[r²SCAN] LaAuAl3 (space group I4mm): quadrupole coupling size (Au) = 15.6 MHz, highest NQR line (Au) = 7.81 MHz
[r2SCAN with spin–orbit coupling] Sr6Bi2O11 (strontium bismuth oxide) (space group P1, #1), conduction-band electrons: Seebeck coefficient at 600 K (doping 1e+18 per cm³) = -518 μV/K, Seebeck coefficient at 600 K (doping 1e+19 per cm³) = -321 μV/K, Seebeck coefficient at 600 K (doping 1e+20 per cm³) = -143 μV/K, Seebeck coefficient at 600 K (doping 1e+21 per cm³) = -28 μV/K
[r2SCAN with spin–orbit coupling] HfCrGa5 intermetallic (space group P4/mmm, #123): magnetic anisotropy constant = -0.57 MJ/m³, magnetic anisotropy energy = -0.42 meV per magnetic atom
[r2SCAN with spin–orbit coupling] NaFeF4 (sodium iron fluoride) (space group P2_1/c, #14): orbital moments (spins along b, Fe) = 0.011 μB, orbital moments (spins along [301], Fe) = 0.012 μB
[r2SCAN+D4] anti-NiAs-type CrH: isotropic Poisson's ratio = 0.102
[r2SCAN with spin–orbit coupling] CsGdTe2 (cesium gadolinium telluride) (space group R-3m, #166): magnetic anisotropy constant = 0.25 MJ/m³, magnetic anisotropy energy = 0.25 meV per magnetic atom
[r2SCAN+rVV10] GeSe monolayer on a RuAl(110) electrode (remark: the sheet didn't stay whole): spacing = 1.992 Å
[HSE06 with spin–orbit coupling] Ti2FePtSb2 (space group I-42d), electrons: Seebeck coefficient at 900 K (doping 1e+18 per cm³) = -834 μV/K, Seebeck coefficient at 900 K (doping 1e+19 per cm³) = -646 μV/K, Seebeck coefficient at 900 K (doping 1e+20 per cm³) = -448 μV/K, Seebeck coefficient at 900 K (doping 1e+21 per cm³) = -253 μV/K
[r²SCAN] CuBeGaSe3 (space group Cm): rms displacement at 298 K (Cu, a) = 0.116 Å, rms displacement at 298 K (Cu, b) = 0.119 Å, rms displacement at 298 K (Cu, c) = 0.117 Å, rms displacement at 298 K (Be, a) = 0.102 Å, rms displacement at 298 K (Be, b) = 0.105 Å, rms displacement at 298 K (Be, c) = 0.103 Å
[HSE06] Ca5BiP2 (calcium bismuth phosphide) (space group I4/mcm, #140): computed band gap = 0.74 eV
[r2SCAN+rVV10 with HSE06 band edges] S3 Se1 Sr4 (space group C2/m, #12), Se_i, Δμ at the growth limit of lowest defect ΔHf: formation energy with Fermi level at valence band top (charge +1) = 1.23 eV, formation energy with Fermi level at valence band top (charge 0) = 1.61 eV, formation energy with Fermi level at valence band top (charge -2) = 7.90 eV
[r2SCAN with spin–orbit coupling] FeCo5Al4 intermetallic (space group P4/mmm, #123): orbital moments (spins along c, Fe) = 0.049 μB, orbital moments (spins along a, Fe) = 0.045 μB